Calculated properties

substitutional Al on the Hf site in the TiN(001)/m-HfO2(010)/TiN(001) metal–insulator–metal stack, in monoclinic HfO2, 3.3 Å from the outermost electrode layer at interface 1, site with 7 O nearest neighbours, areal density 9.4×10¹³ cm⁻² by DFT (PBEsol) (remark: one site in one model; only its sign was checked against measurements) => shift of the electron barrier (positive if the effective work function rises) 0.06 eV